First-principles data

[HSE06] rock-salt TiC (Fm-3m) (remark: not checked against measurements): ρλ at constant λ = 23.6 ×10⁻¹⁶ Ω m²
[HSE06] BaPd2Sb2 (P4/nmm), r2SCAN structure: product of bulk resistivity and electron mean free path for current along a, with constant mean free path = 12.5 ×10⁻¹⁶ Ω m², ρλ along the c axis at constant λ = 76.5 ×10⁻¹⁶ Ω m², constant-mean-free-path ρλ (harmonic mean over the three principal axes) = 17.4 ×10⁻¹⁶ Ω m²
[HSE06] magnesium palladium phosphide MgPd5P (P4/mmm) (remark: not checked against measurements): product of bulk resistivity and electron mean free path for current along a, with constant mean free path = 22.1 ×10⁻¹⁶ Ω m², ρλ along the c axis at constant λ = 14.8 ×10⁻¹⁶ Ω m², direction-averaged ρ₀λ product (constant mean free path approximation) = 18.9 ×10⁻¹⁶ Ω m²
[LAK] niobium carbide Nb2C (P-3m1), r2SCAN-optimized geometry (remark: the lattice has imaginary phonons at 295 K in one or more functionals): product of bulk resistivity and electron mean free path for current along a, with constant mean free path = 25.4 ×10⁻¹⁶ Ω m², ρλ along the c axis at constant λ = 21.8 ×10⁻¹⁶ Ω m², constant-mean-free-path ρλ (harmonic mean over the three principal axes) = 24.0 ×10⁻¹⁶ Ω m²
[r2SCAN] yttrium copper arsenide YCuAs2 (P4/nmm), r2SCAN-optimized geometry: product of bulk resistivity and electron mean free path for current along a, with constant mean free path = 14.0 ×10⁻¹⁶ Ω m², ρλ along the c axis at constant λ = 314 ×10⁻¹⁶ Ω m², constant-mean-free-path ρλ (harmonic mean over the three principal axes) = 20.5 ×10⁻¹⁶ Ω m²
[r2SCAN + spin-orbit coupling] Zr2NiP (P21/m), r2SCAN structure, axes b < a < c: constant-mean-free-path ρλ (harmonic mean over the three principal axes) = 18.2 ×10⁻¹⁶ Ω m²
[PBEsol] Pd2Tl (Pnma), r2SCAN structure, axes b < a < c: product of bulk resistivity and electron mean free path for current along a, with constant mean free path = 32.0 ×10⁻¹⁶ Ω m², ρλ along the b axis at constant λ = 12.4 ×10⁻¹⁶ Ω m², ρλ along the c axis at constant λ = 10.4 ×10⁻¹⁶ Ω m², constant-mean-free-path ρλ (harmonic mean over the three principal axes) = 14.5 ×10⁻¹⁶ Ω m²
[r2SCAN + spin-orbit coupling] BaIr2In9 (P6/mmm), r2SCAN structure: product of bulk resistivity and electron mean free path for current along a, with constant mean free path = 54.3 ×10⁻¹⁶ Ω m², ρλ along the c axis at constant λ = 34.9 ×10⁻¹⁶ Ω m², constant-mean-free-path ρλ (harmonic mean over the three principal axes) = 45.8 ×10⁻¹⁶ Ω m²